Simulation summary

bromine chloride (space group Cmcm, no. 63), V_Cl^0, 32-atom simulation cell by LDA → theoretical gap between filled and empty levels 0.000 eV
MgRhCoSi (space group F-43m, no. 216), (110) face, 8.2 Å thick by LDA → work function 4.6 eV
Zr2Ta2WC5 (space group C2/m), neutral Zr vacancy, 30-atom cell, from the pure elements by MACE-MPA-0 (machine-learned potential) → formation energy 5.1 eV
Ag5Al3 (space group Cm), neutral H interstitial, 32-atom cell by SG4 → density of states within about 0.4 eV of the Fermi level 0.239 states/eV per atom
Mn3Co (space group Pm-3m), Ru substituting for Co, 1 in 8 by PBEsol (remark: doubtful) → substitution energy 0.5 eV
Rb2OsO2F4 (space group C2/m), neutral Os vacancy, 36-atom cell by r2SCAN+D3(BJ)-ATM → largest spin moment on one atom 0.338 μB
BaSrSbI (space group R3m, no. 160), Sn_Sb, 1 out of 7 by r2SCAN → net spin moment of the cell 0.994 μB, largest spin moment on one atom 0.279 μB
In2Al2P3As (space group P3m1), (11-20) surface, 4.0 Å film by CHGNet 0.3.0 (machine-learned potential) → surface energy 0.3 J/m²
Zn3PBrI2 (space group Pm, no. 6), V_I^0 (3-fold site), 28-atom simulation cell by HSE06 → theoretical widest gap near the Fermi level 1.057 eV, theoretical gap between filled and empty levels 1.057 eV, net spin moment of the cell 1 μB, largest spin moment on one atom 0.091 μB
Ta2Sn3Se10 (space group P-1, no. 2) by r2SCAN+D3(BJ) → density of states within about 0.4 eV of the Fermi level 0.229 states/eV per atom
sodium hexafluorostannate (space group P-31m, no. 162), Hg_Na, 1 out of 6 by PBEsol → substitution energy 4.9 eV
Mg2MnCl6 (space group C2/m, no. 12), sheet, N = 2 layers by HISS → ionization energy 8.5 eV
TaV3Cr2Co2 (space group I4mm, no. 107) by PBEsol → magnetic moment 0.2 μB per atom
FeCoAl2 (space group Fm-3m), (110) surface, 8.0 Å film by PBEsol → density of states within about 0.2 eV of the Fermi level 1.060 states/eV per atom, spin polarisation near the Fermi level -47.21 %, largest spin moment on one atom 2.068 μB
BiInTe3 (space group P-1, no. 2), Bi_Te^0 (next to 3 Bi), 30-atom simulation cell by r2SCAN+D3(BJ) → mean outward shift of the defect site's first shell of neighbours -0.067 Å, largest shift of a host atom 0.449 Å
ZrTi2Fe3 (space group P4/mmm, no. 123), (110) face, 6.3 Å thick by EAM (force field) → surface energy 2.0 J/m²
HfTi2TaN4 (space group Pmm2, no. 25), Ti_Ta^0, 32-atom simulation cell by r2SCAN → density of states within about 0.4 eV of the Fermi level 0.389 states/eV per atom
Au4Ag3 (space group Immm, no. 71) by PBEsol → bulk modulus 151 GPa
Y2NBi, (100) film, thickness ≈ 11 Å, indices referred to the ordered cell, La substituted for the outermost Y by PBEsol → mean distance to the nearest neighbour 2.465 Å, height between the outermost atoms 9.539 Å, distance from a replaced site to the nearest atom of the rest of the film 2.442 Å
Ca4MgAg5 (space group P4/mmm), Hf substituting for Ca (8-fold site), 1 in 16 by PET-OMat-S (machine-learned potential) → substitution energy 0.9 eV
CsScGeBr6 (space group P312, no. 149) by r2SCAN → formation energy -1.7 eV per atom
K2H6PbO6 (space group R-3, no. 148), In_Pb, 1 out of 4 by PBEsol (remark: doubtful: the cell isn't fully relaxed) → net spin moment of the cell 1 μB, largest spin moment on one atom 0.055 μB
Y4SiAs2Se (space group I-4m2, no. 119), (100) face, 14.3 Å thick by HSE06 → work function 3.9 eV
AlPSe3 (space group C2/m, no. 12), V_Se^0 (next to 2 Al and 1 P), vs. pure elements, 30 atoms/cell by MACE-MPA-0+D3(BJ) (machine-learned potential) → formation energy 1.5 eV
Ti5Co6Zn (space group Immm, no. 71) by PBEsol → theoretical band gap 0.0 eV
ScNiAlN (space group P4/nmm, no. 129), (100) face, 5.0 Å thick by r2SCAN → mean distance to the nearest neighbour 2.050 Å, distance between the film's outermost nuclei 3.966 Å, shortest distance between two atoms 1.851 Å
TaVMo6 (space group P4/mmm, no. 123), neutral vanadium-on-Mo antisite (site 2 of 3), 32-atom simulation cell by r2SCAN → density of states within about 0.4 eV of the Fermi level 0.521 states/eV per atom
Sc2PdCu (space group P4/mmm), (110) surface, 4.6 Å film by r2SCAN → theoretical band gap 0.0 eV
Ba2LaTaO6 (space group R-3, no. 148), Bi_Ba, 1 out of 6 by DD-r2SCANH (remark: doubtful) → theoretical widest gap near the Fermi level 2.517 eV
Ti3AuC (space group Pm-3m, no. 221) by r2SCAN → lattice constant a 4.163 Å
Pd5Se (space group C2/m, no. 12), (100) face, 7.7 Å thick by r2SCAN → work function 4.9 eV
K2Sc2Bi2Se (space group I4/mmm, no. 139), Sb_Se, 1 out of 5 by r2SCAN+D3(BJ) → substitution energy 3.0 eV